| formula | space group | case | method | result |
|---|---|---|---|---|
| Bi2Pb4Po2S5 | R-3m, no. 166 | - | r²SCAN+rVV10 | ΔHf -0.5 eV/atom |
| CdGe2P4Zn | I-4, no. 82 | O_P center | r²SCAN with HSE06 band edges | ε(1+/0) − Ev 0.91 eV; Ec − ε(1+/0) 0.93 eV; ε(0/1-) − Ev 0.93 eV; Ec − ε(0/1-) 0.92 eV |